wurtzite AlN, nitrogen-scandium pair (N_i–Sc_Al), charge state -1 / r²SCAN (remark: such values missed their lab check, which had only other elements) / initial-state Al 2p binding-energy shift from the perfect crystal (one atom 2.4 Å from the defect's centre): -0.78 eV / initial-state Al 2p binding-energy shift from the perfect crystal (one atom 2.5 Å from the defect's centre): -0.99 eV / initial-state Al 2p binding-energy shift from the perfect crystal (one atom 2.9 Å from the defect's centre, the lower in value of 2 sorts there): -1.00 eV / initial-state Al 2p binding-energy shift from the perfect crystal (one atom 2.9 Å from the defect's centre, the higher in value of 2 sorts there): -0.56 eV / initial-state Al 2p binding-energy shift from the perfect crystal (one atom 3.6 Å from the defect's centre): -0.35 eV / initial-state Al 2p binding-energy shift from the perfect crystal (one atom 3.8 Å from the defect's centre): -0.43 eV
alpha-Al2O3, fluorine-calcium pair (F_O–Ca_Al), charge state -2 / r²SCAN (remark: such values missed their lab check, which had only other elements) / initial-state Al 2p binding-energy shift from the perfect crystal (one atom 2.0 Å from the defect's centre): -0.57 eV / initial-state Al 2p binding-energy shift from the perfect crystal (one atom 2.2 Å from the defect's centre): -0.80 eV / initial-state Al 2p binding-energy shift from the perfect crystal (one atom 2.6 Å from the defect's centre): -1.62 eV / initial-state Al 2p binding-energy shift from the perfect crystal (one atom 2.8 Å from the defect's centre): -0.37 eV
zinc blende AlAs (space group F-43m, #216), hydrogen-beryllium pair (H_i–Be_Al), charge state 0 / r²SCAN (remark: such values missed their lab check, which had only other elements; one k-point can split like atoms by about 0.3 eV) / initial-state Al 2p binding-energy shift from the perfect crystal (mean over 3 atoms 3.8 Å from the defect's centre): 0.06 eV / initial-state Al 2p binding-energy shift from the perfect crystal (mean over 4 atoms 4.0 Å from the defect's centre): -0.01 eV / initial-state Al 2p binding-energy shift from the perfect crystal (mean over 3 atoms 4.3 Å from the defect's centre): -0.07 eV